DFT results

DFT-r2SCAN predicts that Zn on Si's site in beta-Si3N4 [P63/m] (charge -2) (remark: such values missed their lab check; the frozen core may make Si's shifts 10 to 20% too large) has an initial-state Si 2p binding-energy shift from the perfect crystal (mean over 2 atoms 2.9 Å from the defect's centre) of -1.47 eV, an initial-state Si 2p binding-energy shift from the perfect crystal (mean over 3 atoms 3.0 Å from the defect's centre) of -1.42 eV and an initial-state Si 2p binding-energy shift from the perfect crystal (mean over 3 atoms 3.1 Å from the defect's centre) of -1.44 eV.
DFT-r2SCAN predicts that Zn_Si-Li_i in Si (charge state -1) (remark: such values missed their lab check; one k-point can split like atoms by about 0.3 eV; the frozen core may make Si's shifts 10 to 20% too large) has an initial-state Si 2p binding-energy shift from the perfect crystal (mean over 3 atoms 2.2 Å from the defect's centre) of -0.80 eV, an initial-state Si 2p binding-energy shift from the perfect crystal (mean over 3 atoms 3.1 Å from the defect's centre) of -0.17 eV, an initial-state Si 2p binding-energy shift from the perfect crystal (one atom 3.5 Å from the defect's centre) of -0.99 eV, an initial-state Si 2p binding-energy shift from the perfect crystal (one atom 3.6 Å from the defect's centre) of -0.08 eV, an initial-state Si 2p binding-energy shift from the perfect crystal (mean over 2 atoms 3.7 Å from the defect's centre) of -0.09 eV and an initial-state Si 2p binding-energy shift from the perfect crystal (one atom 4.0 Å from the defect's centre) of -0.36 eV.
DFT-r2SCAN predicts that B_C-O_C in 4H-SiC (4H polytype, -1 charge state, C site with 4 Si neighbors at 1.89 Å) (remark: such values missed their lab check; the frozen core may make Si's shifts 10 to 20% too large) has an initial-state Si 2p binding-energy shift from the perfect crystal (one atom 4.2 Å from the defect's centre) of -0.22 eV.
DFT-r2SCAN predicts that the point defect Nb_Si in quartz (SiO2) [P3221] (charge state +1) (remark: such values missed their lab check; the frozen core may make Si's shifts 10 to 20% too large) has an initial-state Si 2p binding-energy shift from the perfect crystal (mean over 4 atoms 3.3 Å from the defect's centre) of 1.01 eV.